First-principles data

We ran r2SCAN+D3(BJ) on SnTiHfS6 (#146) and found that its C13 is 9.83 GPa, its C33 is 34.28 GPa, its C44 is 9.36 GPa and its νH is 0.245.
We ran GGA-PBEsol on Ni5Cr (#189) and found that its C13 is 152.1 GPa, its C33 is 418.6 GPa, its C44 is 63.44 GPa, its maximum spin magnetic moment on a single atom is 0.278 μ_B, its νH is 0.338 and its longitudinal sound speed in the polycrystalline material is 6.293 km/s.
We ran GGA-PBEsol on Al5Fe2Ti (#139) (remark: doubtful: it relaxed to a cell whose proportions differ from the given one's by over 8%) and found that its C13 is 113.2 GPa, its C33 is 152.4 GPa, its C44 is 101.0 GPa, its maximum spin magnetic moment on a single atom is 0.678 μ_B, its νH is 0.270 and its longitudinal sound speed in the polycrystalline material is 7.166 km/s.
We ran GGA-PBEsol on Sr3SSe2 (#164) and found that its C13 is 32.57 GPa, its C33 is 78.33 GPa, its C44 is 39.53 GPa, its νH is 0.235, its longitudinal sound speed in the polycrystalline material is 4.511 km/s and its speed of sound (shear waves, polycrystal) is 2.656 km/s.
When CoRh5 (#164) is calculated with GGA-PBEsol, the C13 is 142.4 GPa, the C33 is 539.0 GPa, the C44 is 141.2 GPa, the maximum spin magnetic moment on a single atom is 1.719 μ_B, the νH is 0.257 and the longitudinal sound speed in the polycrystalline material is 6.400 km/s.
When AuBa3 (#166) is calculated with GGA-PBEsol, the C13 is 6.41 GPa, the C33 is 19.98 GPa, the C44 is 4.93 GPa, the νH is 0.296, the longitudinal sound speed in the polycrystalline material is 1.968 km/s and the speed of sound (shear waves, polycrystal) is 1.059 km/s.
When AuPdV (#107) is calculated with r²SCAN, the C13 is 148.0 GPa, the C33 is 246.2 GPa, the C44 is 79.08 GPa, the νH is 0.344, the longitudinal sound speed in the polycrystalline material is 4.564 km/s and the speed of sound (shear waves, polycrystal) is 2.227 km/s.
When ZnCuRhLa (#160) is calculated with GGA-PBEsol, the C13 is 59.20 GPa, the C33 is 124.9 GPa, the C44 is 22.39 GPa, the νH is 0.344, the longitudinal sound speed in the polycrystalline material is 3.906 km/s and the speed of sound (shear waves, polycrystal) is 1.907 km/s.
When RbY2TlS4 (P-6m2) is calculated with GGA-PBEsol, the C13 is 29.04 GPa, the C33 is 87.39 GPa, the C44 is 26.38 GPa, the νH is 0.261, the longitudinal sound speed in the polycrystalline material is 4.211 km/s and the speed of sound (shear waves, polycrystal) is 2.396 km/s.
When YNaSSe (#160) is calculated with GGA-PBEsol, the C13 is 23.79 GPa, the C33 is 63.00 GPa, the C44 is 24.73 GPa, the νH is 0.234, the longitudinal sound speed in the polycrystalline material is 4.596 km/s and the speed of sound (shear waves, polycrystal) is 2.708 km/s.
We ran GGA-PBEsol on VNi (P4/mmm) and found that its C13 is 163.1 GPa, its C33 is 376.4 GPa, its C44 is 146.8 GPa, its νH is 0.321, its longitudinal sound speed in the polycrystalline material is 6.650 km/s and its speed of sound (shear waves, polycrystal) is 3.415 km/s.
When RuNbGe (#187) is calculated with GGA-PBEsol, the C13 is 100.2 GPa, the C33 is 391.6 GPa, the C44 is 69.66 GPa, the νH is 0.320, the longitudinal sound speed in the polycrystalline material is 6.001 km/s and the speed of sound (shear waves, polycrystal) is 3.089 km/s.
When VMnCsCl6 (#149) is calculated with GGA-PBEsol, the C13 is 12.08 GPa, the C33 is 24.37 GPa, the C44 is 6.50 GPa, the maximum spin magnetic moment on a single atom is 4.352 μ_B, the νH is 0.318 and the longitudinal sound speed in the polycrystalline material is 3.246 km/s.
When ZnBeTe2 (#156) is calculated with GGA-PBEsol, the C13 is 26.78 GPa, the C33 is 121.2 GPa, the C44 is 25.04 GPa, the νH is 0.266, the longitudinal sound speed in the polycrystalline material is 4.150 km/s and the speed of sound (shear waves, polycrystal) is 2.342 km/s.
When CuYOSe (#129) is calculated with GGA-PBEsol, the C13 is 62.24 GPa, the C33 is 113.6 GPa, the C44 is 31.07 GPa, the νH is 0.305, the longitudinal sound speed in the polycrystalline material is 4.781 km/s and the speed of sound (shear waves, polycrystal) is 2.530 km/s.
When SnSi6C7 (R3) is calculated with GGA-PBEsol, the C13 is 63.42 GPa, the C33 is 498.6 GPa, the C44 is 146.9 GPa, the νH is 0.184 and the theoretical Vickers hardness (Hv, empirical model) is 25.08 GPa.
When Sn3Ga2Zn3N8 (#81) is calculated with DFT-LDA, the C13 is 133.3 GPa, the C33 is 227.1 GPa, the C44 is 117.9 GPa and the νH is 0.289.
When Ni2Pt5Co2Fe (#123) is calculated with r²SCAN, the C13 is 173.9 GPa, the C33 is 316.2 GPa, the C44 is 119.6 GPa, the maximum spin magnetic moment on a single atom is 3.263 μ_B, the νH is 0.309 and the longitudinal sound speed in the polycrystalline material is 4.816 km/s.
We ran GGA-PBEsol on InV2 (#139) and found that its C13 is 94.69 GPa, its C33 is 218.2 GPa, its C44 is 111.4 GPa, its νH is 0.244, its longitudinal sound speed in the polycrystalline material is 5.897 km/s and its speed of sound (shear waves, polycrystal) is 3.433 km/s.
We ran r²SCAN on BaHfV2O8 (P-3m1) and found that its C13 is 37.73 GPa, its C33 is 98.93 GPa, its C44 is 28.50 GPa and its νH is 0.310.
We ran GGA-PBEsol on Na2RbCs3As2 (#156) and found that its C13 is 8.85 GPa, its C33 is 11.20 GPa, its C44 is 9.65 GPa, its νH is 0.247, its longitudinal sound speed in the polycrystalline material is 2.437 km/s and its speed of sound (shear waves, polycrystal) is 1.412 km/s.
We ran GGA-PBEsol on AlLaB2O6 (#148) and found that its C13 is 108.1 GPa, its C33 is 174.4 GPa, its C44 is 45.21 GPa and its νH is 0.338.
When CaSn2S3 (I4/mmm) is calculated with optB88-vdW, the C13 is 17.53 GPa, the C33 is 132.8 GPa, the C44 is 20.00 GPa, the νH is 0.257, the longitudinal sound speed in the polycrystalline material is 4.929 km/s and the speed of sound (shear waves, polycrystal) is 2.820 km/s.
We ran GGA-PBEsol on IrScBaO6 (#149) and found that its C13 is 55.77 GPa, its C33 is 92.82 GPa, its C44 is 31.73 GPa, its maximum spin magnetic moment on a single atom is 0.817 μ_B, its νH is 0.338 and its longitudinal sound speed in the polycrystalline material is 4.699 km/s.
We ran r²SCAN on NiPdCo4 (#156) and found that its C13 is 116.8 GPa, its C33 is 366.4 GPa, its C44 is 66.78 GPa, its maximum spin magnetic moment on a single atom is 2.004 μ_B, its νH is 0.315 and its longitudinal sound speed in the polycrystalline material is 5.806 km/s.
When HgP2 (#96) is calculated with GGA-PBEsol, the C13 is 50.82 GPa, the C33 is 114.2 GPa, the C44 is 36.41 GPa, the νH is 0.289, the longitudinal sound speed in the polycrystalline material is 4.132 km/s and the speed of sound (shear waves, polycrystal) is 2.250 km/s.
When Zn3BeS4 (#121) is calculated with GGA-PBEsol, the C13 is 65.87 GPa, the C33 is 116.8 GPa, the C44 is 54.78 GPa, the νH is 0.290, the longitudinal sound speed in the polycrystalline material is 5.946 km/s and the speed of sound (shear waves, polycrystal) is 3.235 km/s.
When Cu4MnSc5 (#123) is calculated with GGA-PBEsol, the C13 is 72.04 GPa, the C33 is 131.4 GPa, the C44 is 52.82 GPa, the maximum spin magnetic moment on a single atom is 1.662 μ_B, the νH is 0.312 and the longitudinal sound speed in the polycrystalline material is 5.231 km/s.
When TiP2S6 (R3) is calculated with rVV10, the C13 is 3.17 GPa, the C33 is 33.39 GPa, the C44 is 7.06 GPa and the νH is 0.238.
We ran GGA-PBEsol on GaNiV (#107) and found that its C13 is 164.7 GPa, its C33 is 239.6 GPa, its C44 is 134.8 GPa, its νH is 0.312, its longitudinal sound speed in the polycrystalline material is 6.040 km/s and its speed of sound (shear waves, polycrystal) is 3.158 km/s.
We ran GGA-PBEsol on Bi2ScNaO6 (#146) and found that its C13 is 66.14 GPa, its C33 is 126.8 GPa, its C44 is 48.80 GPa and its νH is 0.303.
When Cs2TeI4 (#139) is calculated with GGA-PBEsol, the C13 is 4.83 GPa, the C33 is 12.01 GPa, the C44 is 4.97 GPa, the νH is 0.246, the longitudinal sound speed in the polycrystalline material is 1.815 km/s and the speed of sound (shear waves, polycrystal) is 1.053 km/s.